Calculated properties

At the DFT (PBEsol) level, Mg6Ti8N7 (P-3m1) shows a cell volume per atom of 13 Å³/atom.